First-principles data

* BiSnTl (I4mm): MACE-MPA-0 (machine-learned potential) (remark: doubtful: the cell is unstable against strain in DFT) C11 26.59 GPa, C12 27.86 GPa, C13 24.28 GPa, C33 28.32 GPa, C44 9.99 GPa
* MgCa3 (Cmcm): PBEsol volume 36.3 Å³ per atom
* ordered MgSn0.5Ge0.5O2 (Cm): LDA mh* (harmonic average over directions) 0.668 m0
* Ca2Pb2Sb2Se (I4/mmm): HSE06 effective mass of electrons 0.36 m0
* RhSrRbF6 (F-43m): r2SCAN volume 14.6 Å³ per atom
* Au3Mg (I4/mmm): PBEsol density of states within about 0.2 eV of the Fermi energy 0.299 states/eV per atom, Fermi velocity averaged over the Fermi surface 11.26 10⁵ m/s
* C14H8Se2 (P21/c): HSE12 calculated Eg 3.37 eV
* SnMgLi2S4 (I-4): r2SCAN mh* (harmonic average over directions) 0.847 m0
* ordered Ga0.5Al2.5BN4 (P3m1): PET-OMat-S (machine-learned potential) C44 103.8 GPa, Poisson's ratio (Hill) 0.310, HV (empirical estimate) 13.76 GPa, aggregate compressional wave velocity VP 9.545 km/s, transverse acoustic velocity vT in polycrystalline form 5.005 km/s, ΘD (elastic) 782.7 K
* HfWNb2O8 (Cmmm): optB86b-vdW volume 11.9 Å³ per atom
* Ti2ZnN (P63/mmc), +2% biaxial strain in the (0001) plane: BEEF-vdW volume 13.7 Å³ per atom
* SrB2O4 (Cccm): MACE-MPA-0 (machine-learned potential) lowest zone-centre optic mode frequency (negative when imaginary) 30.97 cm-1